We ran HSE06 hybrid DFT on AgZn3GaS5 in No. 1 and found that its energy of formation is -0.8 eV per atom.
When SnGeF6 in P312 is calculated with r2SCAN+rVV10, the volume is 14 Å³ per atom.
When CaHgMo2O8 in No. 82 is calculated with G0W0 with the Bethe-Salpeter equation (from r2SCAN), the energy of the lowest direct exciton by G0W0 and the Bethe-Salpeter equation is 3.25 eV and the calculated binding energy of the exciton that the optical gap counts is 0.43 eV.
We ran r2SCAN meta-GGA on barium digermanate in No. 64 and found that its shear modulus is 63 GPa and its Young's modulus is 159 GPa.
We ran the study of doping limits (r2SCAN+rVV10, against HSE06's band edges) on AlIrCl6 in No. 5 and found that its p-type doping limit above the valence-band top is -1.48 eV and its n-type doping limit below the conduction-band bottom is 0.75 eV.
We ran r2SCAN meta-GGA on the (111) face of ZrCuGe2 in No. 129 and found that its surface energy is 1.5 J/m².
When Zn4In6Se13 in I-43m is calculated with r2SCAN meta-GGA, the density is 4.66 g/cm³, the energy above competing phases is 215 meV/atom and the cohesive energy is 2.86 eV/atom.
When Tl2Ta2O7 in No. 74 is calculated with r2SCAN meta-GGA, the bulk modulus is 168 GPa.
We ran the study of adsorption in HSE06 (starting from r2SCAN's structures) on the (001) face of Ni3CoTe8 in No. 51 (remark: on one of two sides that nearly tie) and found that its adsorption energy of Cl by HSE06 is 0.15 eV.
When Hf2N2Po in No. 115 is calculated with r2SCAN meta-GGA, the volume is 20 Å³ per atom.
We ran r2SCAN meta-GGA on Ti13Ir8Sn3O3 in No. 166 and found that its energy of formation is -1.2 eV per atom.
We ran HSE06 hybrid DFT on PbGaF7 in No. 74 and found that its calculated least direct gap is 5.21 eV.
We ran HSE06 hybrid DFT on Na5Y4Si4O17 in No. 82 and found that its calculated band gap is 2.8 eV.
We ran r2SCAN+rVV10 on CsAl3Sb2Te2 in No. 119 and found that its energy of formation is -0.6 eV per atom.
We ran r2SCAN meta-GGA on lanthanum nickel borocarbide in No. 139 and found that its density is 6.90 g/cm³, its cohesive energy is 6.01 eV/atom and its states at Fermi level is 0.356 per eV per atom.
We ran r2SCAN meta-GGA on CaHfZr2C2N2 in R3m and found that its bulk modulus is 202 GPa.